Computed values

We ran DFT-r2SCAN on the neutral Si vacancy in CaAlSiN3 (P21) (36-atom cell) and found that its cell spin magnetic moment is 4 Bohr magnetons and its maximum spin magnetic moment on a single atom is 0.661 Bohr magnetons.

When a Ga-for-Be substitution in SrBeF4 (P21/c) (1 in 8) is calculated with DFT-r2SCAN, the cell spin magnetic moment is 1 Bohr magnetons.

We ran DFT-r2SCAN on a P-for-O substitution (6-fold site) in Ba4CeMn3O12 (R-3m) (1 in 36) (remark: not the ground state) and found that its cell spin magnetic moment is 28 Bohr magnetons and its maximum spin magnetic moment on a single atom is 2.510 Bohr magnetons.

When Ga substituting for Ni (site 1 of 2) in α-NiMoO4 (C2/m) (1 in 4) is calculated with PBEsol+U, the cell spin magnetic moment is 5 Bohr magnetons and the maximum spin magnetic moment on a single atom is 1.630 Bohr magnetons.

When a neutral C vacancy in a sheet of CBiO3 (40-atom cell) is calculated with DFT-PBEsol, the cell spin magnetic moment is 4 Bohr magnetons and the maximum spin magnetic moment on a single atom is 0.763 Bohr magnetons.

We ran DFT-PBEsol on Nb substituting for Si (site 2 of 2) in alpha-Si3N4 (P31c) (1 in 24) (remark: doubtful: the cell isn't fully relaxed) and found that its cell spin magnetic moment is 1 Bohr magnetons and its maximum spin magnetic moment on a single atom is 0.434 Bohr magnetons.

When a Zn-for-Na substitution (site 1 of 2) in Na2NiGaF7 (Imma) (1 in 8) is calculated with DFT-PBEsol (remark: not the ground state), the cell spin magnetic moment is 7 Bohr magnetons and the maximum spin magnetic moment on a single atom is 1.554 Bohr magnetons.

We ran rev-vdW-DF2 on a Pd-for-Pb substitution in clausthalite (PbSe) (1 in 16) (remark: doubtful) and found that its cell spin magnetic moment is 0.246 Bohr magnetons and its maximum spin magnetic moment on a single atom is 0.110 Bohr magnetons.

We ran DFT-r2SCAN on a neutral S-on-In antisite defect (next to 1 Ga and 3 Se) in a sheet of In3GaSe3S (32-atom cell) and found that its cell spin magnetic moment is 1 Bohr magnetons and its maximum spin magnetic moment on a single atom is 0.497 Bohr magnetons.

We ran DFT (LDA) on a Bi-for-Se substitution (site 3 of 4) in In8Te3Se4S (P3m1) (1 in 12) (remark: doubtful) and found that its cell spin magnetic moment is 0.471 Bohr magnetons and its maximum spin magnetic moment on a single atom is 0.104 Bohr magnetons.

When a Na-for-Si substitution in low quartz (SiO2) (5.56% Na) is calculated with TM (remark: doubtful: the cell's symmetry or starting geometry may have kept it from a lower structure), the cell spin magnetic moment is 3 Bohr magnetons and the maximum spin magnetic moment on a single atom is 0.550 Bohr magnetons.

When the neutral O vacancy (site 3 of 3) in CaMoSiO5 (C2/c) (32-atom cell) is calculated with DFT-r2SCAN (remark: doubtful), the cell spin magnetic moment is 8 Bohr magnetons.

We ran HSEsol on the neutral Sn vacancy in MnSn2SbO8 (Cmmm) (24-atom cell) and found that its cell spin magnetic moment is 4 Bohr magnetons and its maximum spin magnetic moment on a single atom is 3.049 Bohr magnetons.

We ran TASK on a Hg-for-Ag substitution in LiAgSO4 (I-4) (1 in 5) and found that its cell spin magnetic moment is 0.996 Bohr magnetons and its maximum spin magnetic moment on a single atom is 0.511 Bohr magnetons.

When the neutral F vacancy in Cs3RhF6 (R-3) (30-atom cell) is calculated with WC, the cell spin magnetic moment is 1 Bohr magnetons and the maximum spin magnetic moment on a single atom is 0.789 Bohr magnetons.

We ran DFT-PBEsol on Rh substituting for Ir in SrIr2O6 (P-31m) (1 in 6) (remark: doubtful: two programs disagree under PBEsol) and found that its cell spin magnetic moment is 4.646 Bohr magnetons.

When a H-for-O substitution (4-fold site) in ZrO2 (Pca21) (6.25% H) is calculated with DFT-r2SCAN, the cell spin magnetic moment is 0.999 Bohr magnetons and the maximum spin magnetic moment on a single atom is 0.183 Bohr magnetons.

When Te substituting for I in SrH4O2I2 (C2/m) (1 in 6) is calculated with DFT-r2SCAN, the cell spin magnetic moment is 1 Bohr magnetons and the maximum spin magnetic moment on a single atom is 0.495 Bohr magnetons.

We ran r²SCAN+D3(BJ) on a neutral O vacancy (site 2 of 3) in LiLa2ReO6 (P21/c) (40-atom cell) and found that its cell spin magnetic moment is 10 Bohr magnetons and its maximum spin magnetic moment on a single atom is 1.525 Bohr magnetons.

When a Na-for-Pt substitution in PtN2 (Pa-3) (1 in 8) is calculated with r²SCAN-L (remark: doubtful: the moment doesn't fit the electron count, so bands are partly filled on this k-mesh), the cell spin magnetic moment is 0.652 Bohr magnetons and the maximum spin magnetic moment on a single atom is 0.046 Bohr magnetons.

We ran DFT-r2SCAN on a Se-for-Cl substitution (site 2 of 4) in AgCl (R3m) (1 in 16) (remark: doubtful: the moment doesn't fit the electron count, so bands are partly filled on this k-mesh) and found that its cell spin magnetic moment is 0.778 Bohr magnetons and its maximum spin magnetic moment on a single atom is 0.242 Bohr magnetons.

We ran DFT-PBEsol on a Ti-for-As substitution in BaZrAs2O8 (P-3) (1 in 6) and found that its cell spin magnetic moment is 1 Bohr magnetons and its maximum spin magnetic moment on a single atom is 0.329 Bohr magnetons.

When Sn substituting for Sb (site 1 of 3) in In3Al2As2Sb3 (R3m) (11.1% Sn) is calculated with DFT (LDA) (remark: doubtful), the cell spin magnetic moment is 0.015 Bohr magnetons and the maximum spin magnetic moment on a single atom is 0.003 Bohr magnetons.

When a Zr-for-Ca substitution in scheelite-type CaWO4 (12.5% Zr) is calculated with DFT-r2SCAN, the cell spin magnetic moment is 2 Bohr magnetons.